Computed values

PBEsol gives Na2AgBr3 (Immm) an elastic-constant Debye temperature T_D of 184.4 K.
rev-vdW-DF2 predicts that Rb4Li2BiSb (Amm2, orthorhombic) (uniaxially strained by -3% along [001]) has a computed band gap of 0.48 eV.
r2SCAN predicts that Mg2SnHg3Se3Te3 (Cm, monoclinic) (fixed Mg2ZnHg3Se3Te3 cell) (remark: without LO-TO splitting) has an ω_max(Γ) of 309 1/cm.
r2SCAN0 predicts that ZnS (zinc monosulfide) (R-3m, rhombohedral) has a computed band gap of 4.24 eV. Experiment gives ZnS (zincblende, F-43m) a band gap of 3.54 eV (300 K, direct).
HSE06+BSE predicts that ZnCd2C3N6 (C2/m, monoclinic) ((010)-plane biaxial strain: +2%) has a binding energy E_bind of the lowest momentum-direct exciton of 0.569 eV and a refractive index at 589 nm including excitonic effects of 2.186.
vdW-DF-cx predicts that La3Y2LuSb3As3 (Cm) has an electronic DOS in a window of about ±0.4 eV centered on the Fermi energy of 0.180 states/eV per atom.
GW (G₀W₀@r2SCAN) gives CaZnOTe (P63mc, hexagonal) (fixed SrZnOTe cell) a computed smallest direct gap of 2.813 eV.
r2SCAN predicts that TaPt5 (C2/m, monoclinic) ((001)-plane biaxial strain: +1.5%) has a unit cell dimension a of 9.123 Å, a length of lattice vector b of 3.956 Å, a lattice constant c of 5.565 Å, a crystal density of 20.36 g/cm³, a mean nearest-neighbor separation of 2.745 Å and a smallest first-neighbour distance of platinum of 2.727 Å.